Computed values

Hf₅Ga₂C₃ [P1̄], neutral hafnium interstitial, 30-site supercell, all Δμ = 0 relative to the elemental phases; PBEsol; E_form: 1.3 eV
In₅Ga₃As₅Sb₃ [Cm], neutral arsenic-on-gallium antisite defect (site 2 of 3), 48-site supercell, all Δμ = 0 relative to the elemental phases; HSE06; E_form: 1.6 eV
InSbSe₃, neutral vacancy on the selenium sublattice (next to 3 In and 3 Sb) in a sheet, 20-site supercell, all Δμ = 0 relative to the elemental phases; LDA (remark: doubtful: it includes the strain energy of another functional's geometry); E_form: 1.8 eV
Ta₃NbTi₂C₆ [P3m1], neutral vacancy on the carbon sublattice (site 2 of 6), 48-site supercell, all Δμ = 0 relative to the elemental phases; r2SCAN+SOC (remark: doubtful: it includes the strain energy of another functional's geometry); E_form: 0.8 eV
Zn₃Sn₂O₇ [Cmc2₁], neutral vacancy on the tin sublattice, 48-site supercell, all Δμ = 0 relative to the elemental phases; r²SCAN; E_form: 11.0 eV
Co₂PtCu₅ [Cmmm], neutral carbon at an interstitial site, 32-site supercell, all Δμ = 0 relative to the elemental phases; r2SCAN+rVV10 (remark: doubtful: it includes the strain energy of another functional's geometry); E_form: 1.2 eV
B3N2P [C222], neutral N vacancy (site 3 of 3), 24-atom cell, from the pure elements; r²SCAN; E_form: 4.5 eV
ZrCr₆P₄ [P6̄m2], neutral carbon at an interstitial site, 33-site supercell, all Δμ = 0 relative to the elemental phases; MACE-MPA-0 (machine-learned potential); E_form: 2.5 eV
Sc₅Si₃ [P6₃/mcm], neutral vacancy on the scandium sublattice (8-fold site), Si-rich environment, 32 atoms per supercell; rVV10 (remark: doubtful: it includes the strain energy of another functional's geometry); E_form: 1.4 eV
Na4MgSi2Se6 [C2], neutral Se-on-Na antisite (site 1 of 4), 26-atom cell, from the pure elements; r²SCAN; E_form: 4.1 eV
Ga₆PAs₅ [P31m], neutral vacancy on the arsenic sublattice (site 1 of 2), 36-site supercell, all Δμ = 0 relative to the elemental phases; PBEsol+D3(BJ) (remark: doubtful: it includes the strain energy of another functional's geometry); E_form: 3.0 eV
MgTi₄O₈ [I4̄m2], neutral magnesium-on-titanium antisite defect, 26-site supercell, all Δμ = 0 relative to the elemental phases; PBEsol; E_form: 0.5 eV
ScZr₃Pd₁₂ [P4/mmm], neutral vacancy on the zirconium sublattice (site 2 of 2), 32-site supercell, all Δμ = 0 relative to the elemental phases; SevenNet-0 (machine-learned potential); E_form: 3.5 eV
Ti4NbCN4 [R3m], neutral N vacancy (site 4 of 4), 40-atom cell, from the pure elements; HSE06 (remark: doubtful: it includes the strain energy of another functional's geometry); E_form: 2.0 eV
ZrCuSn [P31m], neutral zirconium-on-tin antisite defect (6-fold site), 27-site supercell, all Δμ = 0 relative to the elemental phases; MACE-MPA-0 (machine-learned potential); E_form: 1.7 eV
Pd₂Au₂AgCu₂ [C2/m], neutral vacancy on the palladium sublattice, 28-site supercell, all Δμ = 0 relative to the elemental phases; MS0 (remark: doubtful: it includes the strain energy of another functional's geometry); E_form: 1.2 eV